{"formula": "low-density a-InGaZnO4 (ρ = 5.24 g/cm³)", "case": "O atom (bonded to 2 In and 1 Ga; to 1 In, 1 Ga and 1 Zn without the defect; 3.77 Å from the defect) at interstitial H (charge +1; as a hydroxyl; nearest metals In at 2.6 Å, In at 2.7 Å, Ga at 3.0 Å, Ga at 3.1 Å and Zn at 3.1 Å)", "xc": "HSE06 on r2SCAN geometries", "remark": "such values missed their lab check; a learned potential made the glass", "quadrupole coupling C_Q of ¹⁷O [MHz]": -2.70}
{"formula": "amorphous In-Zn oxide (In:Zn = 2:1)", "case": "O atom (bonded to 2 In and 1 Zn at 1.87 to 2.17 Å), defect-free, quenched sample 1", "xc": "r2SCAN with semicore states", "remark": "such values missed their lab check; a learned potential made the glass", "quadrupole coupling C_Q of ¹⁷O [MHz]": 5.19}
{"formula": "a-In-Zn-O (cation ratio In:Zn = 1:3)", "case": "O atom (bonded to 1 In and 3 Zn; 2.91 Å from the defect) at interstitial H (charge -1; as H on metal; nearest metals Zn at 1.7 Å, Zn at 1.7 Å, Zn at 2.6 Å, Zn at 2.6 Å and Zn at 2.7 Å)", "xc": "HSE06 on r2SCAN geometries", "remark": "such values missed their lab check; a learned potential made the glass; usually not the lowest form at this charge", "quadrupole coupling C_Q of ¹⁷O [MHz]": -3.11}
{"formula": "amorphous mixed oxide of indium, gallium and zinc in the atomic proportions 1:3:6", "case": "O atom (neighbours Zn at 1.86 Å (which has 3 O), Zn at 2.00 Å (4 O), Zn at 2.03 Å (4 O), In at 2.17 Å (5 O); 2.91 Å from the defect) at an O vacancy holding one H (charge +1; as H on metal; the missing O was bonded to 1 In and 2 Zn; nearest metals Zn at 1.9 Å, In at 2.1 Å, Zn at 2.4 Å, Zn at 3.0 Å and Zn at 3.0 Å)", "xc": "r2SCAN", "remark": "such values missed their lab check; a learned potential made the glass", "quadrupole coupling C_Q of ¹⁷O [MHz]": -1.89, "field-gradient asymmetry η": 0.69}
{"formula": "amorphous mixed oxide of indium, gallium and zinc in the atomic proportions 1:2:1", "case": "O atom (bonded to 1 In, 1 Ga and 1 Zn at 1.79 to 2.11 Å), defect-free, quenched sample 1", "xc": "HSE06 on r2SCAN geometries", "remark": "such values missed their lab check; a learned potential made the glass", "quadrupole coupling C_Q of ¹⁷O [MHz]": 6.25}
{"formula": "amorphous mixed oxide of indium, gallium and zinc in the atomic proportions 2:1:2", "case": "O atom (bonded to 2 In and 1 Zn; 3.01 Å from the defect) at an O vacancy holding one H (charge +1; as H on metal; the missing O was bonded to 3 In and 1 Zn; nearest metals Zn at 1.8 Å, In at 2.2 Å, In at 2.4 Å, In at 2.6 Å and In at 3.2 Å)", "xc": "r2SCAN", "remark": "such values missed their lab check; a learned potential made the glass", "quadrupole coupling C_Q of ¹⁷O [MHz]": 4.15, "field-gradient asymmetry η": 0.88}
{"formula": "amorphous In-Ga-Zn oxide (In:Ga:Zn = 2:2:1)", "case": "O atom (neighbours Ga at 1.90 Å (which has 3 O), In at 2.14 Å (5 O), In at 2.14 Å (5 O); 2.89 Å from the defect) at interstitial H (charge -1; as H on metal; nearest metals Ga at 1.6 Å, In at 2.5 Å, Zn at 3.3 Å, Zn at 3.3 Å and In at 3.3 Å)", "xc": "r2SCAN", "remark": "such values missed their lab check; a learned potential made the glass; usually not the lowest form at this charge", "quadrupole coupling C_Q of ¹⁷O [MHz]": 5.24, "field-gradient asymmetry η": 0.52}
{"formula": "amorphous In-Ga-Zn oxide (In:Ga:Zn = 4:2:3)", "case": "O atom (bonded to 2 In, 1 Ga and 1 Zn at 1.94 to 2.20 Å), defect-free, quenched sample 3", "xc": "LAK on r2SCAN geometries", "remark": "such values missed their lab check; a learned potential made the glass", "quadrupole coupling C_Q of ¹⁷O [MHz]": -3.23}
{"formula": "a-Ga-Zn-O (cation ratio Ga:Zn = 1:5)", "case": "O atom (bonded to 3 Zn at 1.83 to 1.95 Å), defect-free, quenched sample 1", "xc": "LAK on r2SCAN geometries", "remark": "such values missed their lab check; a learned potential made the glass", "quadrupole coupling C_Q of ¹⁷O [MHz]": 6.01}
{"formula": "amorphous mixed oxide of indium, gallium and zinc in the atomic proportions 3:1:1", "case": "O atom (bonded to 2 In and 2 Zn; 3.27 Å from the defect) at an O vacancy (charge +2; the missing O was bonded to 2 In, 1 Ga and 1 Zn; nearest metals Zn at 2.1 Å, In at 2.5 Å, In at 2.5 Å, Ga at 2.7 Å and In at 3.5 Å)", "xc": "HSE06 on r2SCAN geometries", "remark": "such values missed their lab check; a learned potential made the glass; includes a lasting rearrangement of the glass", "quadrupole coupling C_Q of ¹⁷O [MHz]": 1.36}